DFT results

non-crystalline SiO₂ with 4.1 surface OH groups per square nanometer, reaction O-H* + Ru(PhEt)(Et-chd) → O-Ru(PhEt)(Et-chd·H)* (Ru(PhEt)(Et-chd) = (1-ethyl-1,4-cyclohexadiene)(ethylbenzene)ruthenium) at a full inhibitor layer of acetic acid (bound by AcOH + OH* → C2H3O2* + H2O; 3.4 per nm²), less one molecule per cell,, 1.45 nm² supercell, gas pressure 10 Pa; transition-state theory on optB88-vdW//r2SCAN+rVV10 (remark: not checked against measurements; a spectator ligand has slipped on or left its metal; an unconfirmed saddle; crowded by its periodic images; one patch of a glass that a learned potential made; the product can fall back, so it assumes a further step that takes 1 s; the slab has a lower form; with estimated vibrations); log10 of the net rate per site in s⁻¹ at 150 °C, ignoring competing reactions: -13.3; log10 of the net rate per site in s⁻¹ at 250 °C, ignoring competing reactions: -13.9; log10 of the net rate per site in s⁻¹ at 350 °C, ignoring competing reactions: -14.3
amorphous WO3 with 4.1 OH per nm² (a model of tungsten's native oxide), reaction MoCl5 → MoCl4* + Cl* at a full inhibitor layer of butylphosphonic acid (bound by BuPO3H2 + OH* → PC4H10O3* + H2O; 1.4 per nm²), 1.46 nm² cell, gas at 10 Pa; transition-state theory on rev-vdW-DF2//r2SCAN+rVV10 (remark: not checked against measurements; from a constrained structure, not a true saddle; in the adsorbed product the ligand only bridges to the surface; one patch of a glass that a learned potential made; the product can fall back, so it assumes a further step that takes 1 s; with estimated vibrations); log10 of the net rate per site in s⁻¹ at 250 °C, ignoring competing reactions: -10.0; log10 of the net rate per site in s⁻¹ at 400 °C, ignoring competing reactions: -10.8; log10 of the net rate per site in s⁻¹ at 550 °C, ignoring competing reactions: -11.3
bare Mo(110), reaction IMe → C5H7N2* + H* (by C-H scission; IMe = 1,3-dimethylimidazol-2-ylidene), 1.12 nm² cell, gas at 10 Pa; transition-state theory on r2SCAN+rVV10 (remark: this method missed its lab check on sticking probabilities; assumes that the H is carried off); log10 of the net rate per site in s⁻¹ at 150 °C, ignoring competing reactions: 3.1; log10 of the net rate per site in s⁻¹ at 250 °C, ignoring competing reactions: 4.3; log10 of the net rate per site in s⁻¹ at 350 °C, ignoring competing reactions: 4.3; log10 of the net rate per site in s⁻¹ at 450 °C, ignoring competing reactions: 4.3
bare Ru(0001), reaction Ta(NMe2)5 → C10H29N5Ta* + H* (by C-H scission; Ta(NMe2)5 = pentakis(dimethylamido)tantalum) at a full inhibitor layer of (dimethylamino)trimethylsilane (bound by SiMe3(NMe2) → SiC5H14N* + ½ H2; 1.9 per nm²), 1.57 nm² cell, gas at 10 Pa; transition-state theory on r2SCAN+rVV10 (remark: not checked against measurements; an unconfirmed saddle; assumes that the H is carried off; the inhibitors move aside, over an unknown barrier; with estimated vibrations); log10 of the net rate per site in s⁻¹ at 150 °C, ignoring competing reactions: -4.6; log10 of the net rate per site in s⁻¹ at 250 °C, ignoring competing reactions: -4.8; log10 of the net rate per site in s⁻¹ at 350 °C, ignoring competing reactions: -4.9
non-crystalline Al₂O₃ with 7.2 surface OH groups per square nanometer, reaction O-H* + MoOCl4 → O-MoOCl3* + HCl at a full inhibitor layer of butylphosphonic acid (bound by BuPO3H2 + OH* → PC4H10O3* + H2O; 5.4 per nm²), less one molecule per cell,, 1.11 nm² supercell, gas pressure 10 Pa; transition-state theory on HSE06-D3(BJ)//r2SCAN+rVV10 (remark: not checked against measurements; from a constrained structure, not a true saddle; one patch of a glass that a learned potential made; the reference layer relaxed to a lower form; the slab has a lower form; the true top may be higher; with estimated vibrations); log10 of the net rate per site in s⁻¹ at 250 °C, ignoring competing reactions: -10.1; log10 of the net rate per site in s⁻¹ at 400 °C, ignoring competing reactions: -8.0; log10 of the net rate per site in s⁻¹ at 550 °C, ignoring competing reactions: -6.6
bare TiN(100), reaction C5H4N* + H2O → pyridine + OH* at a full inhibitor layer of pyridine (bound by pyridine → C5H4N* + ½ H2; 4.5 per nm²), 1.78 nm² cell, gas at 10 Pa; transition-state theory on r2SCAN+rVV10 (remark: this method missed its lab check on layers' densities and losses); log10 of the net rate per site in s⁻¹ at 150 °C, ignoring competing reactions: 4.0; log10 of the net rate per site in s⁻¹ at 250 °C, ignoring competing reactions: 4.7; log10 of the net rate per site in s⁻¹ at 350 °C, ignoring competing reactions: 4.7; log10 of the net rate per site in s⁻¹ at 450 °C, ignoring competing reactions: 4.6
(0001)-oriented β-Si₃N₄ surface exposing 6.0 Si-H sites/nm² and 6.0 NH sites/nm², reaction aniline → NHPh* + H* (by N-H scission, opening one of the surface's Si-N bonds), 1.50 nm² supercell, gas pressure 10 Pa; transition-state theory on ωB97M-V//r2SCAN+rVV10 (remark: r2SCAN+rVV10 missed its lab check on sticking probabilities; the product can fall back, so it assumes a further step that takes 1 s; with estimated vibrations); log10 of the net rate per site in s⁻¹ at 150 °C, ignoring competing reactions: -26.4; log10 of the net rate per site in s⁻¹ at 250 °C, ignoring competing reactions: -24.0; log10 of the net rate per site in s⁻¹ at 350 °C, ignoring competing reactions: -22.3; log10 of the net rate per site in s⁻¹ at 450 °C, ignoring competing reactions: -21.1
amorphous HfO₂ surface with 6.7 OH groups per nm² following the reaction MoCl₅ → MoCl₄* + Cl*, reaction MoCl4* + H2 → MoHCl3* + HCl, 1.19 nm² supercell, gas pressure 10 Pa; transition-state theory on HSE06-D3(BJ)//r2SCAN+rVV10 (remark: not checked against measurements; one patch of a glass that a learned potential made); log10 of the net rate per site in s⁻¹ at 150 °C, ignoring competing reactions: -11.1; log10 of the net rate per site in s⁻¹ at 250 °C, ignoring competing reactions: -8.4; log10 of the net rate per site in s⁻¹ at 350 °C, ignoring competing reactions: -6.6; log10 of the net rate per site in s⁻¹ at 450 °C, ignoring competing reactions: -5.4
bare W(110), reaction [C4H10O3Si]H* + HfCl4 → [C4H10O3Si]HfCl3* + HCl at a full inhibitor layer of butyltrihydroxysilane (bound by Si(nBu)(OH)3 → SiC4H11O3* + ½ H2; 5.4 per nm²), less one molecule per cell,, 1.48 nm² cell, gas at 10 Pa; transition-state theory on r2SCAN+rVV10 (remark: not checked against measurements; from a constrained structure, not a true saddle; the reference layer relaxed to a lower form; the separated products may be too high; with estimated vibrations); log10 of the net rate per site in s⁻¹ at 150 °C, ignoring competing reactions: -3.0; log10 of the net rate per site in s⁻¹ at 250 °C, ignoring competing reactions: -2.7; log10 of the net rate per site in s⁻¹ at 350 °C, ignoring competing reactions: -2.4
bare Cu(111), reaction Ru(EtCp)2 → C14H17Ru* + H* (by C-H scission; Ru(EtCp)2 = bis(ethylcyclopentadienyl)ruthenium) at a full inhibitor layer of butylphosphonic acid (bound by BuPO3H2 → PC4H10O3* + ½ H2; 5.4 per nm²), 1.48 nm² cell, gas at 10 Pa; transition-state theory on optB88-vdW//r2SCAN+rVV10 (remark: not checked against measurements; a surface atom is drawn up, over an unknown barrier; from a constrained structure, not a true saddle; the final products' energy is unknown; with estimated vibrations); log10 of the net rate per site in s⁻¹ at 150 °C, ignoring competing reactions: -29.3; log10 of the net rate per site in s⁻¹ at 250 °C, ignoring competing reactions: -23.8; log10 of the net rate per site in s⁻¹ at 350 °C, ignoring competing reactions: -20.0